Calculated properties

Formula, Space group, Case, Method, Remark, Result
"EtOH adsorbed on fluorinated rutile TiO2(110), with 5.2 terminal F and 5.2 bridging F per nm²", -, "coverage 0.87 per nm², intact", rev-vdW-DF2//r2SCAN+rVV10, "not checked against measurements; depends on the slab's thickness; the surface is metastable, as it has a lower form", adsorption energy (negative if bound) -0.49 eV
monoclinic zirconium oxide, -, "Cr incorporated on the Zr sublattice, net spin 1 μB at charge +1 and 2 μB at charge 0", HISS, the host also self-traps holes; such values missed their lab check, vertical photoionization energy (hole release from charge +1) 2.40 eV
the aqueous cleavage of the Ge-Si bond of GeH2(SiH3)-SiH3 (a cluster model of SiGe) by HF, -, "3 further explicit waters, etchant at 1 mol/L, direct path with no adduct", ωB97M-V/C-PCM//B3LYP-D4, this method missed its lab check; ωB97M-V's barriers for Ge and SiGe are far above those from measured etch rates, "Gibbs energy barrier at 25 °C (largest rise from the reactants or any minimum reached first) 182.8 kJ/mol; log10 of the Eyring rate per bond in s⁻¹ (25 °C, 1 mol/L of etchant) -19.2"
beta-Si3N4, P63/m, "vacancy of N next to interstitial H, charge +1, spin 1/2, on the N site with 3 Si at a mean 1.73 Å, about Cs symmetry, nucleus: Si with 1 H at 1.54 Å and 3 N at 1.70 to 1.71 Å, 3.38 Å from the atom with the most spin", DD-PBE0 on HSE06 geometries, this charge is never the stable one; the isotropic part lacks core polarization, isotropic ²⁹Si hyperfine coupling a -251 MHz; axial ²⁹Si hyperfine coupling b (A∥ = a + 2b) -23.5 MHz
H interstitial in amorphous Ga2O3, -, "180-atom sample no. 6, Fermi level at the conduction band minimum, against ½H2", HSE, a learned potential made the glass; not checked against measurements, "formation energy at the most stable site (charge +1) -0.53 eV; formation energy at the most stable site (charge -1, counting only the hydride at -1) 0.27 eV"
gaseous SiMe2(CF3), -, name: dimethyl(trifluoromethyl)silicon, binary-encounter-Bethe (BEB) theory on Hartree-Fock orbitals with an ωB97M-V threshold, not checked against measurements, peak total electron-impact ionization cross section 12.5 Å²; electron energy at the peak of the ionization cross section 88 eV
the gas-phase reaction Si(CH3)2(N(CH3)2)2 + Si(NH2)(OSiH3)3 → Si(CH3)2(N(CH3)2)(NHSi(OSiH3)3) + HN(CH3)2, -, second reactant: a molecular model of an amino group on oxide; surface modeled: silicon oxynitride, transition-state theory with Eckart tunneling on PW6B95-D3(BJ)//ωB97X-D3(BJ), not checked against measurements, "log10 of the rate constant in cm³ molecule⁻¹ s⁻¹ (100 °C, high-pressure limit) -33.1; log10 of the rate constant in cm³ molecule⁻¹ s⁻¹ (200 °C, high-pressure limit) -29.9; log10 of the rate constant in cm³ molecule⁻¹ s⁻¹ (300 °C, high-pressure limit) -27.9; log10 of the rate constant in cm³ molecule⁻¹ s⁻¹ (400 °C, high-pressure limit) -26.4"
"fluorinated alpha-Al2O3(0001), 15.3 F/nm²", -, "reaction Al* + 3 F* + SiCl4(g) → Al vacancy + AlF2Cl(g) + SiFCl3(g) at a top Al atom (originally bonded to 3 O and 3 F), 1.37 nm² cell", rev-vdW-DF2//r2SCAN+rVV10, r2SCAN+rVV10 missed its lab check on which materials etch, overall reaction energy per atom removed 3.76 eV
"CH3OH surface species on an MoSi2(112) slab (tetragonal, Si-terminated)", -, -, rev-vdW-DF2, -, zero-point energy change on adsorption 0.06 eV; net Bader charge on the adsorbate -0.04 e; work function change on adsorption (one adsorbate per 1.24 nm²) -0.80 eV; highest harmonic wavenumber of the adsorbate 3473 cm-1
"amorphous SiO2 with a methylated surface, used as a model of SiOCH, having 2.8 Si-CH3 and 1.4 OH per square nanometer", -, "reaction CF3C2H4SH → C3H4F3S* + H* (by S-H scission, opening one of the surface's Si-O bonds), 1.45 nm² cell, gas at 10 Pa", transition-state theory on r2SCAN+rVV10, "this method missed its lab check on sticking probabilities; one patch of a glass that a learned potential made; the product can fall back, so it assumes a further step that takes 1 s; the slab may have a lower form; with estimated vibrations", "log10 of the net rate per site in s⁻¹, ignoring competing reactions (150 °C) -17.7; log10 of the net rate per site in s⁻¹, ignoring competing reactions (250 °C) -17.1; log10 of the net rate per site in s⁻¹, ignoring competing reactions (350 °C) -16.7; log10 of the net rate per site in s⁻¹, ignoring competing reactions (450 °C) -16.4"
"clean (010) face of orthorhombic NiSi (Pnma, shortest axis b)", -, "surface Ni atom (bonded to 4 Si, and to 2 C of the adsorbate; 0.2 Å above the adsorbate-free surface's top heavy atom) beside intact adsorbed hexafluoroacetylacetone (enol), coverage 0.89 per nm²", r2SCAN ΔSCF on r2SCAN+rVV10 geometries, "its lab check passed, but had no case like this; the thin slab distorts; the surface is metastable, as it has a lower form; its calibration, in a metal, may not carry over", "core-level Ni 2p3/2 binding energy (from the Fermi level, calibrated to one measured line) 853.52 eV"
a-InGaZnO4 at a low density of 4.75 g/cm³, -, "O atom (bonded to 1 In, 1 Ga and 1 Zn at 1.83 to 2.09 Å), defect-free, quenched sample 3", r2SCAN with semicore states, such values missed their lab check; a learned potential made the glass, quadrupole coupling C_Q of ¹⁷O 4.39 MHz